At the r2SCAN meta-GGA level, In5ScO4 (P-3m1) shows a cell volume per atom of 17.8 Å³/atom.
At the r2SCAN+DMFT at 600 K with a fixed double counting, paramagnetic level, Ti2BaAs2 (I4/mmm) (double counting: fixed, bands: r2scan, kelvin: 600) shows a PM-state E_gap (DMFT) of 0.0 eV, a m*/m_band (DMFT) of 1.29, a Sommerfeld coefficient γ per formula unit from DMFT of 13.6 mJ/(mol K²), a largest long-lived local moment along one axis in paramagnetic DMFT of 0.28 μ_B and a max. local √⟨m_z²⟩ (DMFT) of 1.61 μ_B.
According to r2SCAN+rVV10, TiHfSe3 (P-31c) has a highest magnetic moment on any atom of 1.00 μ_B, a net magnetization of 0.00 T, a spin polarization ratio at the Fermi energy (absolute value) of 0.00 % and an E(lowest non-FM order) − E(FM) of -24 meV per magnetic atom.
At the r2SCAN+rVV10 level, YInMo3O8 (R-3m) shows a bulk modulus B0 of 61 GPa.
According to r2SCAN meta-GGA, Fe3Te (P63/mmc) has a heat of formation of 0.16 eV atom⁻¹.
At the r2SCAN+U level, V12Si5O24 (C2) shows a cell volume per atom of 10.2 Å³/atom.
According to GGA-PBEsol, Mn3V3C (Fd-3m) has a net magnetic moment μ of 0.29 μB per atom.
At the r2SCAN meta-GGA level, Al8Fe4Hf (I4/mmm) shows a bulk modulus B0 of 131 GPa.
At the r2SCAN meta-GGA level, Rh5Co2Fe13 (114) (I4/mmm) shows a surface energy of 2.62 J/m2.
At the a learned potential, harmonic, on a structure that the potential relaxed and DFT didn't level, AgSbS2 (R-3m) shows a minimum optical mode frequency at Γ from a machine-learning force field (MLFF, imaginary modes negative) of 11 cm-1, an ω_max(Γ) (MLIP, no LO-TO splitting) of 259 cm-1, a minimum phonon frequency over cell-doubling q-points with a machine-learned interatomic potential (negative values denote imaginary frequencies) of -101 cm-1, a frequency of the most unstable phonon mode with a machine-learned interatomic potential (negative, or 0 if all modes are stable) of -101 cm-1 and a maximum phonon frequency (machine-learning potential) of 276 cm-1.
According to r2SCAN meta-GGA, V4Si (Pmn21) has a theoretical energy band gap of 0.00 eV.
At the r2SCAN+U level, TiLuO3 (Cc) shows a theoretical direct band gap of 1.52 eV.
At the r2SCAN meta-GGA level, TiMgO2 (10-14) (R-3m) shows a surface energy of 0.89 J/m2.
At the r2SCAN meta-GGA level, Mo2Nb3C (P21/m) shows a density ρ of 8.73 g/cm^3, a decomposition energy ΔEd (compound minus competing phases) of 94 meV/atom, a cohesive energy (E_coh) of 6.62 eV atom⁻¹ and an electronic DOS g(EF) of 0.47 per eV per atom.
According to r2SCAN+rVV10, AgAuCF6 (P1) has a heat of formation of -1.47 eV atom⁻¹.
At the the learned potential PET-MAD, at its own relaxed structure and not DFT's level, BiLaS3 (P21/m) shows a mean atomic volume of the MLFF-optimized structure of 26.49 Å³/atom, a formation energy from a machine learning potential at its own optimized geometries of -1.439 eV atom⁻¹ and a MLIP energy above competing phases (MLIP-relaxed structures) of 37 meV/atom.
At the r2SCAN meta-GGA level, Mn2FeB4 (Pmmm) shows a shear modulus of 180 GPa and a Young's modulus of 430 GPa.
At the r2SCAN+rVV10 level, WRh2O7 (P21/c) shows a heat of formation of -1.48 eV atom⁻¹.
At the AFQMC on the volume (with the RPA's size correction) level, NbScO4 (I41md) shows an equilibrium volume V0 from auxiliary-field QMC of 11.80 Å³/atom, a relative AFQMC correction to the equilibrium volume of -0.8 % and an auxiliary-field QMC bulk modulus B of 200 GPa.
At the r2SCAN+U+rVV10 level, MnRuO7S (P-1) shows a net magnetic moment μ of 0.00 μB per atom.
According to r2SCAN+U+rVV10, FeRhO2(SO4) (P21/c) has a heat of formation of -1.38 eV atom⁻¹.
At the r2SCAN meta-GGA level, WSr2O4S (P-1) shows a cell volume per atom of 18.4 Å³/atom.
At the r2SCAN meta-GGA level, Hg2Mn4Ba3As4 (I4/mmm) shows a heat of formation of -0.86 eV atom⁻¹.
At the r2SCAN meta-GGA level, Sr2Bi3RuO12 (C2) shows an E(lowest collinear) − E(spin spiral) of 2.7 meV per magnetic atom, a spin rotation per unit length along the spiral propagation direction of 273 ° per nm, a spin-spiral wavelength λ of 13 Å and an angle away from parallel or antiparallel alignment for the spiral's nearest rotating spins of 72 °.
At the r2SCAN meta-GGA level, SnAlMn4Ge (C2/m) shows a density ρ of 6.44 g/cm^3, a decomposition energy ΔEd (compound minus competing phases) of 42 meV/atom, a cohesive energy (E_coh) of 3.52 eV atom⁻¹ and an electronic DOS g(EF) of 0.42 per eV per atom.
According to r2SCAN meta-GGA, In3Pd2Co4Hf3 (114) (I4/mmm) has a work function of 4.18 eV.
According to HSE06 hybrid DFT, BeSi2O5 (Pmmn) has a heat of formation of -2.61 eV atom⁻¹.
According to r2SCAN meta-GGA, WV2B2C2 (P63/mmc) (no spin) has a density ρ of 8.77 g/cm^3, a cohesive energy (E_coh) of 6.89 eV atom⁻¹ and an electronic DOS g(EF) of 0.432 per eV per atom.
At the r2SCAN meta-GGA level, Ga2Mn9Ti6Si (C2221) shows a cell volume per atom of 14.5 Å³/atom.
At the r2SCAN+rVV10 level, ReUO6 (R32) shows a heat of formation of -2.48 eV atom⁻¹.
According to r2SCAN+U, Re3Ti5Sr8O24 (P-1) has a cell volume per atom of 12.2 Å³/atom.
According to r2SCAN meta-GGA, ε-FeSi (221) (P213) has a surface energy of 2.26 J/m2.